Formula & Symmetry & Theory & Result \\
\hline
Li2BaS2 & I4/mmm & HSE06 & density ρ 3.556 g/cm^3; average nearest-neighbor distance 2.611 Å; lattice parameter a 3.954 Å; unit-cell edge length c 12.86 Å; average of the 4 shortest interatomic distances from the S site 2.433 Å \\
Zn2Sc6O & Fm-3m & r2SCAN & density ρ 4.127 g/cm^3; average nearest-neighbor distance 2.378 Å; lattice parameter a 8.752 Å; average of the 12 shortest interatomic distances from the Zn site 3.094 Å \\